Relaxed structures from a DFT study of interstitial Li at the 30° Shockley partial in Si (Fd-3m)

They can include metastable forms and reference structures, such as a clean host or a free molecule. Learned potentials proposed many of the starting structures, and made any amorphous part.

The defect in the perfect supercell (LiSi576), relaxed in r2SCAN:
577
Lattice="20.0042 -18.8602 0 20.0042 18.8602 0 0 0 15.3993" pbc="T T T"
Si 20.003 -16.502 0.001
Si 22.226 -15.717 0.001
Si 15.558 -13.357 0
Si 22.223 -13.36 0.002
Si 17.781 -12.573 0.001
Si 24.446 -12.575 0.003
Si 11.114 -10.215 0
Si 17.779 -10.215 0.001
Si 24.437 -10.218 0.005
Si 13.336 -9.429 0
Si 20.001 -9.429 0.002
Si 26.656 -9.426 0.016
Si 13.336 -7.072 0.001
Si 20.002 -7.072 0.002
Si 26.665 -7.069 0.002
Si 8.892 -6.286 0
Si 15.558 -6.286 0.001
Si 22.224 -6.285 0.002
Si 28.888 -6.282 0.011
Si 8.892 -3.929 0
Si 15.559 -3.929 0.001
Si 22.225 -3.928 0.001
Si 28.889 -3.924 0
Si 35.566 -3.924 0.002
Si 4.447 -3.143 -0.001
Si 11.114 -3.143 0.001
Si 17.781 -3.144 0.001
Si 24.447 -3.141 0.002
Si 31.109 -3.13 0.013
Si 4.446 -0.786 0
Si 11.114 -0.786 0.001
Si 17.782 -0.786 0.001
Si 24.448 -0.784 0
Si 31.116 -0.774 0.002
Si 37.786 -0.783 0
Si 0.001 0 0
Si 6.668 -0.001 0.001
Si 13.337 -0.002 0.001
Si 20.004 0 0.001
Si 26.67 0.002 0
Si 33.341 0.005 0.001
Si 6.667 2.357 0.002
Si 13.338 2.356 0.002
Si 20.006 2.357 0
Si 26.672 2.359 -0.001
Si 33.34 2.362 0
Si 8.89 3.14 0.002
Si 15.561 3.139 0
Si 22.228 3.143 0
Si 28.894 3.146 -0.001
Si 35.563 3.146 0
Si 8.887 5.498 0.005
Si 15.565 5.497 0.001
Si 22.229 5.5 -0.001
Si 28.895 5.503 -0.001
Si 11.114 6.275 0
Si 17.787 6.284 -0.001
Si 24.451 6.287 -0.001
Si 31.118 6.288 -0.001
Si 11.105 8.633 0.016
Si 17.789 8.64 -0.001
Si 26.674 9.431 -0.001
Si 13.344 11.801 0.014
Si 20.008 11.788 -0.001
Si 26.674 11.788 -0.001
Si 22.228 14.931 -0.001
Si 17.786 15.719 -0.001
Si 13.375 9.403 0.067
Si 18.892 -15.716 1.925
Si 18.891 -13.359 1.926
Si 25.557 -13.361 1.928
Si 14.447 -12.572 1.925
Si 21.113 -12.573 1.927
Si 14.447 -10.215 1.925
Si 21.11 -10.216 1.928
Si 27.778 -10.219 1.93
Si 10.003 -9.429 1.924
Si 16.669 -9.429 1.926
Si 23.331 -9.429 1.93
Si 29.998 -9.425 1.935
Si 10.003 -7.072 1.925
Si 16.669 -7.072 1.926
Si 23.334 -7.072 1.927
Si 30.002 -7.069 1.931
Si 12.225 -6.286 1.925
Si 18.891 -6.286 1.927
Si 25.556 -6.284 1.929
Si 32.221 -6.281 1.934
Si 5.558 -3.929 1.924
Si 12.225 -3.929 1.926
Si 18.892 -3.929 1.926
Si 25.557 -3.927 1.926
Si 32.231 -3.923 1.927
Si 7.78 -3.144 1.925
Si 14.448 -3.144 1.926
Si 21.114 -3.143 1.926
Si 27.779 -3.14 1.927
Si 34.453 -3.139 1.926
Si 1.112 -0.785 1.925
Si 7.78 -0.786 1.926
Si 14.448 -0.786 1.926
Si 21.115 -0.786 1.926
Si 27.782 -0.783 1.925
Si 34.452 -0.782 1.925
Si 3.335 0 1.925
Si 10.002 -0.001 1.926
Si 16.671 -0.001 1.926
Si 23.337 0.001 1.925
Si 30.003 0.006 1.927
Si 36.675 0.002 1.925
Si 3.333 2.357 1.926
Si 10.002 2.356 1.927
Si 16.672 2.356 1.926
Si 23.339 2.358 1.924
Si 30.006 2.363 1.925
Si 36.674 2.36 1.925
Si 5.556 3.142 1.927
Si 12.225 3.14 1.926
Si 18.895 3.142 1.925
Si 25.561 3.144 1.924
Si 32.229 3.146 1.925
Si 12.224 5.498 1.93
Si 18.897 5.499 1.925
Si 25.562 5.502 1.924
Si 32.229 5.503 1.925
Si 7.776 6.284 1.929
Si 14.451 6.268 1.929
Si 21.119 6.286 1.924
Si 27.784 6.288 1.924
Si 21.119 8.643 1.923
Si 27.785 8.645 1.924
Si 16.691 9.434 1.928
Si 23.341 9.431 1.923
Si 16.674 11.791 1.927
Si 23.34 11.788 1.923
Si 18.898 12.575 1.923
Si 25.563 12.574 1.924
Si 18.895 14.933 1.924
Si 21.118 15.718 1.924
Si 14.481 8.622 1.977
Si 11.113 -10.215 3.849
Si 8.892 -6.286 3.85
Si 8.891 -3.929 3.85
Si 35.565 -3.926 3.85
Si 4.447 -3.143 3.849
Si 4.446 -0.786 3.85
Si 31.118 -0.782 3.849
Si 37.787 -0.784 3.849
Si 0.001 0.001 3.849
Si 33.34 0.003 3.85
Si 20.006 2.357 3.85
Si 26.672 2.359 3.849
Si 33.34 2.36 3.849
Si 22.228 3.143 3.849
Si 28.894 3.146 3.85
Si 35.563 3.145 3.85
Si 22.23 5.5 3.848
Si 28.895 5.503 3.849
Si 17.786 6.284 3.85
Si 24.451 6.287 3.848
Si 31.117 6.288 3.85
Si 24.452 8.644 3.848
Si 20.012 9.431 3.849
Si 26.674 9.431 3.848
Si 20.007 11.788 3.849
Si 26.673 11.788 3.849
Si 22.23 12.574 3.848
Si 22.229 14.932 3.849
Si 17.784 15.719 3.849
Si 20.004 -16.502 3.85
Si 22.226 -15.717 3.851
Si 15.558 -13.358 3.85
Si 22.225 -13.359 3.851
Si 17.78 -12.573 3.851
Si 24.447 -12.574 3.852
Si 17.779 -10.215 3.851
Si 24.446 -10.217 3.852
Si 13.335 -9.429 3.85
Si 20.001 -9.429 3.852
Si 26.667 -9.429 3.854
Si 13.336 -7.072 3.85
Si 20.002 -7.072 3.851
Si 26.668 -7.072 3.852
Si 15.558 -6.286 3.851
Si 22.224 -6.286 3.852
Si 28.889 -6.283 3.854
Si 15.559 -3.929 3.851
Si 22.225 -3.928 3.851
Si 28.893 -3.926 3.85
Si 11.114 -3.144 3.85
Si 17.781 -3.144 3.851
Si 24.447 -3.142 3.852
Si 31.115 -3.14 3.851
Si 11.114 -0.786 3.851
Si 17.782 -0.787 3.85
Si 24.449 -0.785 3.85
Si 6.668 -0.001 3.85
Si 13.336 -0.002 3.851
Si 20.004 0 3.85
Si 26.671 0.002 3.85
Si 6.667 2.357 3.851
Si 13.337 2.356 3.852
Si 8.89 3.141 3.852
Si 15.561 3.137 3.852
Si 8.889 5.498 3.853
Si 15.566 5.493 3.856
Si 11.111 6.284 3.853
Si 11.112 8.641 3.854
Si 17.792 8.642 3.854
Si 13.331 9.435 3.863
Si 13.34 11.792 3.852
Si 15.561 12.577 3.85
Si 18.893 -15.716 5.775
Si 18.892 -13.359 5.775
Si 25.559 -13.36 5.776
Si 14.447 -12.572 5.775
Si 21.114 -12.573 5.776
Si 14.446 -10.215 5.775
Si 21.113 -10.216 5.777
Si 27.781 -10.218 5.777
Si 10.002 -9.429 5.774
Si 16.668 -9.429 5.776
Si 23.335 -9.429 5.777
Si 30.002 -9.428 5.776
Si 10.003 -7.072 5.774
Si 16.669 -7.072 5.776
Si 23.335 -7.072 5.776
Si 30.006 -7.071 5.775
Si 12.225 -6.286 5.775
Si 18.892 -6.286 5.776
Si 25.557 -6.285 5.776
Si 32.226 -6.283 5.774
Si 5.558 -3.929 5.774
Si 12.225 -3.929 5.775
Si 18.892 -3.929 5.776
Si 25.559 -3.928 5.776
Si 32.23 -3.925 5.774
Si 7.78 -3.144 5.775
Si 14.447 -3.144 5.776
Si 21.114 -3.143 5.776
Si 27.781 -3.141 5.775
Si 34.452 -3.14 5.774
Si 1.112 -0.785 5.774
Si 7.78 -0.786 5.775
Si 14.448 -0.787 5.776
Si 21.115 -0.786 5.775
Si 27.783 -0.784 5.774
Si 34.452 -0.783 5.774
Si 3.335 0 5.775
Si 10.002 -0.001 5.776
Si 16.671 -0.004 5.776
Si 23.337 0.001 5.775
Si 30.005 0.002 5.774
Si 36.675 0.002 5.774
Si 3.333 2.357 5.775
Si 10.002 2.356 5.776
Si 16.674 2.353 5.775
Si 23.339 2.358 5.774
Si 30.006 2.359 5.774
Si 36.674 2.359 5.774
Si 5.556 3.143 5.776
Si 12.225 3.141 5.776
Si 18.895 3.141 5.775
Si 25.561 3.144 5.774
Si 32.229 3.145 5.774
Si 12.226 5.498 5.775
Si 18.898 5.499 5.774
Si 25.562 5.501 5.773
Si 32.229 5.502 5.774
Si 7.777 6.286 5.776
Si 14.448 6.283 5.775
Si 21.119 6.286 5.774
Si 27.784 6.288 5.774
Si 14.455 8.641 5.775
Si 21.123 8.643 5.773
Si 27.784 8.645 5.774
Si 16.675 9.432 5.774
Si 23.343 9.431 5.773
Si 16.675 11.789 5.773
Si 23.34 11.788 5.773
Si 18.896 12.575 5.773
Si 25.563 12.574 5.774
Si 18.895 14.933 5.773
Si 21.118 15.718 5.773
Si 20.004 -16.502 7.7
Si 22.227 -15.717 7.7
Si 15.558 -13.358 7.7
Si 22.225 -13.359 7.701
Si 17.781 -12.573 7.7
Si 24.448 -12.574 7.701
Si 11.113 -10.215 7.699
Si 17.779 -10.215 7.7
Si 24.447 -10.216 7.701
Si 13.336 -9.429 7.7
Si 20.001 -9.429 7.7
Si 26.669 -9.429 7.7
Si 13.336 -7.072 7.7
Si 20.003 -7.072 7.701
Si 26.669 -7.072 7.7
Si 8.892 -6.287 7.699
Si 15.559 -6.286 7.701
Si 22.225 -6.286 7.701
Si 28.89 -6.283 7.696
Si 8.892 -3.929 7.7
Si 15.559 -3.929 7.701
Si 22.225 -3.928 7.701
Si 28.894 -3.926 7.699
Si 35.566 -3.926 7.697
Si 4.447 -3.143 7.699
Si 11.114 -3.144 7.7
Si 17.781 -3.144 7.701
Si 24.447 -3.142 7.7
Si 31.116 -3.14 7.697
Si 4.446 -0.786 7.7
Si 11.114 -0.787 7.7
Si 17.782 -0.787 7.701
Si 24.449 -0.785 7.7
Si 31.118 -0.783 7.698
Si 37.787 -0.784 7.698
Si 0.001 0.001 7.699
Si 6.668 -0.001 7.7
Si 13.336 -0.002 7.701
Si 20.005 -0.001 7.7
Si 26.671 0.001 7.699
Si 33.34 0.003 7.698
Si 6.667 2.357 7.7
Si 13.337 2.356 7.7
Si 20.006 2.357 7.7
Si 26.672 2.359 7.699
Si 33.34 2.36 7.699
Si 8.89 3.141 7.7
Si 15.561 3.137 7.699
Si 22.228 3.143 7.699
Si 28.894 3.146 7.698
Si 35.563 3.145 7.699
Si 8.889 5.498 7.7
Si 15.566 5.493 7.694
Si 22.23 5.5 7.699
Si 28.895 5.503 7.698
Si 11.111 6.284 7.699
Si 17.786 6.284 7.698
Si 24.452 6.287 7.699
Si 31.118 6.288 7.699
Si 11.113 8.64 7.697
Si 17.793 8.642 7.692
Si 24.452 8.644 7.698
Si 13.331 9.435 7.687
Si 20.013 9.431 7.697
Si 26.674 9.431 7.699
Si 13.341 11.792 7.696
Si 20.008 11.788 7.697
Si 26.674 11.788 7.699
Si 15.563 12.577 7.696
Si 22.23 12.575 7.698
Si 22.229 14.932 7.698
Si 17.784 15.719 7.698
Si 18.893 -15.716 9.624
Si 18.891 -13.359 9.625
Si 25.558 -13.361 9.626
Si 14.447 -12.572 9.624
Si 21.114 -12.573 9.625
Si 14.447 -10.215 9.625
Si 21.111 -10.216 9.625
Si 27.779 -10.219 9.624
Si 10.003 -9.43 9.624
Si 16.669 -9.429 9.625
Si 23.332 -9.429 9.623
Si 30 -9.425 9.616
Si 10.003 -7.072 9.624
Si 16.669 -7.072 9.626
Si 23.335 -7.072 9.626
Si 30.003 -7.069 9.62
Si 12.225 -6.287 9.625
Si 18.892 -6.287 9.626
Si 25.558 -6.284 9.624
Si 32.222 -6.282 9.615
Si 5.558 -3.929 9.624
Si 12.225 -3.929 9.625
Si 18.892 -3.929 9.626
Si 25.558 -3.927 9.625
Si 32.232 -3.923 9.621
Si 7.781 -3.144 9.624
Si 14.448 -3.144 9.626
Si 21.114 -3.143 9.626
Si 27.78 -3.141 9.623
Si 34.454 -3.139 9.62
Si 1.112 -0.785 9.624
Si 7.78 -0.786 9.625
Si 14.448 -0.787 9.625
Si 21.116 -0.786 9.625
Si 27.782 -0.783 9.624
Si 34.453 -0.782 9.623
Si 3.335 0 9.624
Si 10.002 -0.002 9.625
Si 16.671 -0.002 9.626
Si 23.338 0.001 9.625
Si 30.004 0.006 9.62
Si 36.675 0.002 9.623
Si 3.333 2.357 9.625
Si 10.002 2.356 9.625
Si 16.673 2.356 9.625
Si 23.339 2.358 9.624
Si 30.006 2.362 9.623
Si 36.674 2.36 9.624
Si 5.556 3.142 9.625
Si 12.225 3.139 9.625
Si 18.895 3.142 9.624
Si 25.561 3.144 9.624
Si 32.229 3.146 9.623
Si 12.224 5.497 9.621
Si 18.897 5.499 9.623
Si 25.562 5.501 9.623
Si 32.229 5.503 9.624
Si 7.777 6.284 9.624
Si 14.452 6.267 9.621
Si 21.119 6.286 9.623
Si 27.784 6.288 9.623
Si 14.482 8.621 9.572
Si 21.12 8.644 9.623
Si 27.785 8.645 9.623
Si 16.692 9.434 9.619
Si 23.342 9.431 9.623
Si 16.675 11.791 9.619
Si 23.341 11.788 9.623
Si 18.898 12.576 9.623
Si 25.563 12.574 9.623
Si 18.896 14.933 9.622
Si 21.119 15.718 9.623
Si 20.003 -16.502 11.549
Si 22.226 -15.717 11.55
Si 15.558 -13.357 11.549
Si 24.446 -12.575 11.55
Si 11.114 -10.215 11.549
Si 24.437 -10.218 11.549
Si 13.336 -9.429 11.55
Si 26.656 -9.426 11.538
Si 13.336 -7.072 11.55
Si 8.892 -6.286 11.549
Si 28.889 -6.282 11.54
Si 8.892 -3.929 11.549
Si 35.566 -3.924 11.544
Si 4.447 -3.143 11.549
Si 24.447 -3.142 11.55
Si 31.109 -3.13 11.536
Si 4.446 -0.786 11.549
Si 24.448 -0.784 11.549
Si 31.116 -0.773 11.546
Si 37.786 -0.784 11.548
Si 0.001 0 11.549
Si 6.669 -0.001 11.55
Si 20.005 -0.001 11.55
Si 26.671 0.002 11.549
Si 33.341 0.004 11.547
Si 13.338 2.355 11.55
Si 20.006 2.357 11.549
Si 26.672 2.359 11.549
Si 33.34 2.362 11.548
Si 22.228 3.143 11.549
Si 28.894 3.145 11.548
Si 35.563 3.146 11.549
Si 8.887 5.498 11.548
Si 15.566 5.497 11.549
Si 22.23 5.5 11.548
Si 28.895 5.503 11.548
Si 17.787 6.284 11.549
Si 24.452 6.287 11.548
Si 31.118 6.288 11.549
Si 11.106 8.633 11.536
Si 17.789 8.64 11.547
Si 24.452 8.644 11.548
Si 13.376 9.403 11.482
Si 20.01 9.431 11.548
Si 26.674 9.431 11.548
Si 13.346 11.8 11.534
Si 20.008 11.788 11.547
Si 26.674 11.788 11.548
Si 15.572 12.578 11.548
Si 22.231 12.574 11.548
Si 22.229 14.932 11.548
Si 17.786 15.719 11.547
Si 22.224 -13.36 11.551
Si 17.781 -12.572 11.55
Si 17.78 -10.215 11.55
Si 20.002 -9.429 11.551
Si 20.002 -7.072 11.551
Si 26.665 -7.069 11.552
Si 15.559 -6.286 11.55
Si 22.224 -6.285 11.551
Si 15.559 -3.929 11.55
Si 22.225 -3.928 11.551
Si 28.89 -3.924 11.55
Si 11.114 -3.144 11.55
Si 17.781 -3.144 11.551
Si 11.114 -0.786 11.55
Si 17.782 -0.787 11.55
Si 13.337 -0.002 11.55
Si 6.667 2.357 11.55
Si 8.891 3.14 11.55
Si 15.56 3.14 11.551
Si 11.114 6.275 11.551
Si 18.894 -15.715 13.475
Si 18.892 -13.358 13.475
Si 25.551 -13.365 13.476
Si 14.447 -12.572 13.474
Si 21.114 -12.573 13.476
Si 14.447 -10.215 13.475
Si 21.111 -10.216 13.476
Si 27.719 -10.237 13.477
Si 29.927 -9.457 13.475
Si 10.003 -9.429 13.474
Si 16.669 -9.429 13.475
Si 23.333 -9.428 13.476
Si 10.003 -7.072 13.474
Si 16.669 -7.072 13.475
Si 23.334 -7.071 13.476
Si 29.989 -7.059 13.475
Si 12.225 -6.286 13.475
Si 18.892 -6.286 13.476
Si 25.555 -6.283 13.476
Si 32.228 -6.202 13.474
Si 5.558 -3.929 13.474
Si 12.225 -3.929 13.475
Si 18.892 -3.929 13.476
Si 25.557 -3.926 13.475
Si 32.229 -3.86 13.474
Si 7.78 -3.144 13.474
Si 14.448 -3.144 13.475
Si 21.114 -3.143 13.475
Si 27.779 -3.14 13.475
Si 34.468 -3.13 13.473
Si 1.111 -0.786 13.474
Si 7.779 -0.786 13.475
Si 14.448 -0.786 13.475
Si 21.115 -0.786 13.475
Si 27.782 -0.782 13.474
Si 34.454 -0.773 13.473
Si 3.334 -0.001 13.474
Si 10.002 -0.002 13.475
Si 16.671 -0.002 13.475
Si 23.337 0.001 13.475
Si 30.003 0.004 13.474
Si 36.678 0.005 13.473
Si 3.331 2.356 13.475
Si 10.001 2.356 13.476
Si 16.673 2.355 13.475
Si 23.339 2.358 13.474
Si 30.006 2.362 13.474
Si 36.675 2.362 13.474
Si 5.554 3.138 13.475
Si 12.225 3.136 13.475
Si 18.895 3.141 13.474
Si 25.561 3.144 13.474
Si 32.229 3.145 13.474
Si 12.225 5.493 13.475
Si 18.898 5.499 13.473
Si 25.562 5.502 13.473
Si 32.229 5.503 13.474
Si 7.773 6.269 13.476
Si 14.447 6.275 13.475
Si 21.119 6.286 13.473
Si 27.784 6.288 13.473
Si 14.466 8.633 13.474
Si 21.12 8.643 13.473
Si 27.785 8.645 13.473
Si 16.683 9.435 13.473
Si 23.342 9.43 13.473
Li 12.224 10.218 13.473
Si 16.678 11.79 13.473
Si 23.341 11.788 13.473
Si 18.901 12.576 13.473
Si 25.563 12.574 13.473
Si 18.895 14.933 13.473
Si 21.118 15.718 13.473
Si 24.452 8.644 15.398
Si 20.01 9.43 15.397
Si 15.571 12.578 15.396
Si 22.23 12.574 15.397
